Simulation summary

Q: What does r²SCAN give for an isolated [2$\bar{1}$$\bar{1}$0] wire in vacuum, 1.86 nm in diameter, of WC (space group No. 187) (wire stoichiometry W$_{38}$C$_{38}$, 76 atoms in the 1D unit cell)?
A: The bond deficit of the ideal cut normalised to the bulk bond count (r$_{cut}$ = 2.64 Å) is 12 % and the ratio of undercoordinated to total atoms N$_{uc}$/N$_{tot}$ for the ideal bulk truncation is 33 %.

Q: What does r²SCAN give for an isolated [110] wire in vacuum, 0.79 nm in diameter, of Al$_3$Zr (space group No. 139) (D0₂₃-type, 16 atoms per period along the axis, Al$_{12}$Zr$_4$)?
A: The bond deficit of the ideal cut normalised to the bulk bond count (r$_{cut}$ = 3.4 Å) is 33 % and the ratio of undercoordinated to total atoms N$_{uc}$/N$_{tot}$ for the ideal bulk truncation is 88 %.

Task: estimate the r²SCAN result for an isolated [110] wire in vacuum, 0.79 nm in diameter, of Al$_3$Hf (space group No. 139) (D022, Al$_{12}$Hf$_4$ per repeat unit, i.e. 16 atoms).
Answer: bond deficit of the ideal cut normalised to the bulk bond count (r$_{cut}$ = 3.33 Å) 33 % and ratio of undercoordinated to total atoms N$_{uc}$/N$_{tot}$ for the ideal bulk truncation 88 %

Q: What does r²SCAN give for a free-standing 1.66 nm diameter [10-10] nanowire of MoP (space group P-6m2) (84 atoms per repeat, as Mo42P42)?
A: The bond deficit of the ideal cut normalised to the bulk bond count (r$_{cut}$ = 2.94 Å) is 15 % and the ratio of undercoordinated to total atoms N$_{uc}$/N$_{tot}$ for the ideal bulk truncation is 45 %.

Task: estimate the r²SCAN result for an isolated [100] wire in vacuum, 0.76 nm in diameter, of ScAl (space group No. 221) (wire stoichiometry Al$_4$Sc$_4$, 8 atoms in the 1D unit cell).
Answer: bond deficit of the ideal cut normalised to the bulk bond count (r$_{cut}$ = 3.51 Å) 38 % and ratio of undercoordinated to total atoms N$_{uc}$/N$_{tot}$ for the ideal bulk truncation 100 %

Q: What does r²SCAN give for an isolated [100] wire in vacuum, 1.17 nm in diameter, of PtSi (space group No. 62) (wire stoichiometry Pt$_{20}$Si$_{20}$, 40 atoms in the 1D unit cell)?
A: The bond deficit of the ideal cut normalised to the bulk bond count (r$_{cut}$ = 2.9 Å) is 18 % and the ratio of undercoordinated to total atoms N$_{uc}$/N$_{tot}$ for the ideal bulk truncation is 55 %.